{"compound": "Ti2VSi2Ge", "space_group": "Cmmm", "method": "DFT (r2SCAN)", "density of states within about 0.4 eV of the Fermi level [states/eV per atom]": 0.607}
{"compound": "BaSrRhO3", "space_group": "C2/m", "system": "nitrogen replacing oxygen (site 2 of 3), 1/18 substitution", "method": "DFT (PBEsol)", "density of states within about 0.4 eV of the Fermi level [states/eV per atom]": 0.495}
{"compound": "SnSbTe3", "space_group": "P21/m", "system": "phosphorus replacing antimony, 1/8 substitution", "method": "BEEF-vdW", "density of states within about 0.4 eV of the Fermi level [states/eV per atom]": 0.481}
{"compound": "zeta′-Au5Sn", "system": "zirconium replacing tin, 1/4 substitution", "method": "hybrid DFT (HSE06)", "density of states within about 0.4 eV of the Fermi level [states/eV per atom]": 0.273}
{"compound": "Zr6CoSn2", "space_group": "P-62m", "method": "DFT-LDA", "density of states within about 0.4 eV of the Fermi level [states/eV per atom]": 1.086}
{"compound": "HfSnTe4", "space_group": "P3m1", "method": "DFT (r2SCAN)", "density of states within about 0.4 eV of the Fermi level [states/eV per atom]": 0.269}
{"compound": "HfVS2Se2", "system": "2D sheet", "method": "DFT (r2SCAN)", "density of states within about 0.4 eV of the Fermi level [states/eV per atom]": 0.353, "spin polarisation near the Fermi level [%]": 74.15, "largest spin moment on one atom [μB]": 1.280}
{"compound": "NiAl2O4 spinel", "system": "magnesium replacing nickel, 1/4 substitution", "method": "DFT (r2SCAN)", "remark": "doubtful: the cells may differ in a second way, such as a distortion that only some of them made, so their differences needn't come from the stated change", "density of states within about 0.4 eV of the Fermi level [states/eV per atom]": 0.106}
{"compound": "SrRuIr2Ga4", "space_group": "R-3m", "system": "sodium replacing strontium, 1/4 substitution", "method": "BEEF-vdW", "density of states within about 0.4 eV of the Fermi level [states/eV per atom]": 0.416}
{"compound": "Ge5Si2C", "space_group": "Pm", "system": "As substituting for Ge (site 3 of 5), 1 in 20", "method": "r²SCAN+SOC", "remark": "doubtful: a missing or small moment may come from starting with too little spin, or none", "density of states within about 0.4 eV of the Fermi level [states/eV per atom]": 0.148}
{"compound": "NbMo2CrN4", "space_group": "P3m1", "method": "MS0", "density of states within about 0.4 eV of the Fermi level [states/eV per atom]": 0.508}
{"compound": "ScIr3B2", "space_group": "P6/mmm", "method": "LDA+SOC", "remark": "doubtful: the cell's symmetry or starting geometry may have kept it from a lower structure", "density of states within about 0.4 eV of the Fermi level [states/eV per atom]": 0.434}
{"compound": "CaCu2O3", "space_group": "Pmmn", "system": "antimony replacing calcium, 1/8 substitution", "method": "HISS", "density of states within about 0.4 eV of the Fermi level [states/eV per atom]": 0.179}
{"compound": "IrPtCuAl", "space_group": "F-43m", "system": "palladium replacing platinum, 1/8 substitution", "method": "DFT (r2SCAN)", "density of states within about 0.4 eV of the Fermi level [states/eV per atom]": 0.379}
{"compound": "CrAl7", "space_group": "Fm-3m", "system": "neutral aluminum vacancy (next to 10 Al and 2 Cr), 32 atoms per supercell", "method": "PBEsol+SOC", "density of states within about 0.4 eV of the Fermi level [states/eV per atom]": 0.494, "largest spin moment on one atom [μB]": 2.782, "largest orbital moment on one atom, in size [μB]": 0.013}
{"compound": "TaNbW2S8", "space_group": "P3m1", "system": "neutral tungsten vacancy (site 2 of 2), 36 atoms per supercell", "method": "HISS", "density of states within about 0.4 eV of the Fermi level [states/eV per atom]": 0.298}
{"compound": "Ta4Nb2C3", "space_group": "P31m", "system": "neutral N interstitial, 27-atom cell", "method": "optPBE-vdW", "density of states within about 0.4 eV of the Fermi level [states/eV per atom]": 0.349}
{"compound": "Ru3PtPd2Si3", "space_group": "Pm", "system": "neutral platinum vacancy, 36 atoms per supercell", "method": "hybrid DFT (HSE06)", "density of states within about 0.4 eV of the Fermi level [states/eV per atom]": 0.463}
{"compound": "ordered Sn0.6Ge0.4", "space_group": "I-4m2", "system": "neutral germanium on the tin site (site 2 of 3), 30 atoms per supercell", "method": "DFT-LDA", "density of states within about 0.4 eV of the Fermi level [states/eV per atom]": 0.093}
{"compound": "RuZn4", "space_group": "I4/m", "system": "aluminum replacing zinc, 1/20 substitution", "method": "hybrid DFT (HSE06)", "density of states within about 0.4 eV of the Fermi level [states/eV per atom]": 0.227}
{"compound": "Sc8C3NS3", "space_group": "R-3m", "method": "r²SCAN+D3(BJ)", "remark": "doubtful: the average over energy may be far from the value at the Fermi level itself, and can even change the other way", "density of states within about 0.4 eV of the Fermi level [states/eV per atom]": 0.286}
{"compound": "antiperovskite Co3SnC", "system": "silicon replacing carbon, 1/7 substitution", "method": "DFT (r2SCAN)", "density of states within about 0.4 eV of the Fermi level [states/eV per atom]": 0.573, "spin polarisation near the Fermi level [%]": -30.35, "net spin moment of the cell [μB]": 16.81, "largest spin moment on one atom [μB]": 1.085}
{"compound": "HfCoPtIn", "space_group": "R3m", "method": "HSE12s", "density of states within about 0.4 eV of the Fermi level [states/eV per atom]": 0.153, "largest spin moment on one atom [μB]": 1.947}
{"compound": "Zr2AgIn", "space_group": "I4/mmm", "system": "neutral zirconium on the indium site, 32 atoms per supercell", "method": "DFT-LDA", "density of states within about 0.4 eV of the Fermi level [states/eV per atom]": 1.030}